DFT results

Task: estimate the DFT (r2SCAN) result for Ba(OCN)I in Pnma.
Answer: E(VB) − E(VB−1) 0.00 eV

Task: estimate the r2SCAN+rVV10 result for tetradymite-type Sb2Te2Se in R-3m.
Answer: E(VB) − E(VB−1) 1.34 eV

Task: estimate the DFT (r2SCAN) result for KBiP4O12 in P21/c.
Answer: E(VB) − E(VB−1) 0.00 eV

Q: What does r2SCAN+rVV10 give for C12H14N2O7S in P-1?
A: The E(VB) − E(VB−1) is 0.57 eV.

Task: estimate the DFT (r2SCAN) result for Na3AsO3S in R3c.
Answer: E(VB) − E(VB−1) 0.00 eV

Q: What does DFT (r2SCAN) give for BiZrNbO6 in P-31c?
A: The E(VB) − E(VB−1) is 1.10 eV.

Q: What does DFT (r2SCAN) give for Nd2ThS5 in Pnma?
A: The E(VB) − E(VB−1) is 0.00 eV.

Q: What does DFT (r2SCAN) give for BaSrCaMoO6 in F-43m?
A: The E(VB) − E(VB−1) is 0.00 eV.

Task: estimate the DFT (r2SCAN) result for Ca2NbO3N in Cmc21.
Answer: E(VB) − E(VB−1) 0.00 eV

Task: estimate the r2SCAN+rVV10 result for Cs2AgInCl6 double perovskite in Fm-3m.
Answer: E(VB) − E(VB−1) 0.00 eV

Q: What does r2SCAN+rVV10 give for WOCl4 in I4?
A: The E(VB) − E(VB−1) is 0.12 eV.

Task: estimate the DFT (r2SCAN) result for Ba7Pt(BO3)6 in R-3.
Answer: E(VB) − E(VB−1) 0.00 eV

Q: What does r2SCAN+rVV10 give for trichloroethane in P21/c?
A: The E(VB) − E(VB−1) is 0.00 eV.

Task: estimate the DFT (r2SCAN) result for Y2CuInS4 in Cmcm.
Answer: E(VB) − E(VB−1) 0.09 eV

Task: estimate the r2SCAN+rVV10 result for Ba2CdBr6 in P21/c.
Answer: E(VB) − E(VB−1) 0.00 eV

Task: estimate the DFT (r2SCAN) result for Li6Ir2O7 in P-1.
Answer: E(VB) − E(VB−1) 0.14 eV